formula; symmetry; system; functional; result
RbCd4P2As; P4/mmm; -; LDA; volume 24.3 Å³/atom
Sr₃SSe₂; P3̄m1; -; HSE; mean electron mass 0.39 m_e
ordered Hg₀.₇₅Zn₀.₂₅S; P4̄3m; -; PET-OMAD-S (machine-learned potential); energy of formation -0.34 eV/atom
Na2YBiTe3Se; Pm; -1% biaxial strain in the (010) plane; PET-MAD-S 1.6 (machine-learned potential); "energy relative to the unstrained cell 1.296 meV/atom; mean in-plane stress, positive in tension -0.650 GPa"